First-principles data

According to r2SCAN, PdRu2Ta in P4/mmm has an E_f of -0.29 eV atom⁻¹. According to r2SCAN, Ba6PdPtIn in P312 has a volume-normalized absorption cross section of a small nanosphere in water (400–700 nm) of 42 μm²/μm³ and a volume-normalized absorption cross section of a small nanosphere in water (700–1350 nm) of 8.8 μm²/μm³. According to r2SCAN, Ga2AuPdSr in P4/nmm has a width of the hyperbolic region of 0.00 eV and a mean imaginary dielectric constant ε₂ due to interband transitions at wavelengths of 800 to 2500 nm of 43. According to r2SCAN+rVV10, TaScS4 in P2/m has a 46 component of the elastic stiffness tensor in Voigt notation of -3.2 GPa. At the r2SCAN+rVV10 level, Ba4OSe2S in Imma shows a 44 component of the elastic stiffness tensor in Voigt notation of 19.5 GPa, a 55 component of the elastic stiffness tensor in Voigt notation of 20.2 GPa and a 66 component of the elastic stiffness tensor in Voigt notation of 26.6 GPa. According to r2SCAN, AlRh2Hf2 in Immm has a L* (CIELAB colour) of 74, a CIELAB a* (+ red, − green) of 9, a yellowness (b*) of 5 and a chroma C* of 11. At the HSE06 level, cadmium tetrabromoaluminate (CdAl2Br8) in C2/m shows a calculated minimum direct band gap of 4.35 eV and a calculated band gap including spin-orbit coupling of 4.31 eV. According to r2SCAN, BiSc6P2Te3 in C2/m has an E_f of -1.40 eV atom⁻¹. According to r2SCAN, LaTaO6Te in P-1 has a 5d-projected electron count per La site in the occupied bands of 1.1, a normalized first moment of the occupied La 5d projected density of states about the VBM of -3.06 eV, a 4f-projected electron count per La site in the occupied bands of 0.2, a normalized first moment of the occupied La 4f projected density of states about the VBM of -2.11 eV, a 5d-projected electron count per Ta site in the occupied bands of 2.4 and a normalized first moment of the occupied Ta 5d projected density of states about the VBM of -3.36 eV. At the r2SCAN level, Mo3V3Nb2 in Immm shows a mean Bader atomic volume of niobium of 16.2 Å^3, a mean Bader atomic volume of vanadium of 11.4 Å^3 and a mean Bader atomic volume of molybdenum of 18.4 Å^3. At the r2SCAN level, Au6SrGe3 in R3 shows a strontium electric field gradient (Vzz) of -2.77 ×10²¹ V/m², a Sr-site field-gradient asymmetry parameter of 0.00, an absolute value of the nuclear quadrupole coupling constant of strontium of 20.4 MHz and a highest NQR transition frequency for Sr of 3.40 MHz. According to r2SCAN+rVV10, PdBa2P in P21/m has a phosphorus electric field gradient (Vzz) of -3.11 ×10²¹ V/m² and a P-site field-gradient asymmetry parameter of 0.51. At the r2SCAN level, Y2Rh3IrSi4 in P-4m2 shows a DOS at the Fermi level (SOC included) of 0.53 per eV per atom and a cohesive energy including spin-orbit coupling of 6.01 eV atom⁻¹. According to r2SCAN, Bi14O34S5 in C2 has a b-axis hole effective mass of 8.9 m_0 and a mh* (15° from c*) of 41 m_0. According to r2SCAN+U, Na3FeP2O8 in C2/c has an E_f of -2.40 eV atom⁻¹. According to r2SCAN, RuMn4Cr in C2 has a 3d-projected electron count per Cr site in the occupied bands of 5.0, a centre of gravity of the occupied Cr 3d states with respect to the Fermi energy of -2.05 eV, a 3d-projected electron count per Mn site in the occupied bands of 5.6, a centre of gravity of the occupied Mn 3d states with respect to the Fermi energy of -3.17 eV, a 4d-projected electron count per Ru site in the occupied bands of 7.6 and a centre of gravity of the occupied Ru 4d states with respect to the Fermi energy of -2.15 eV.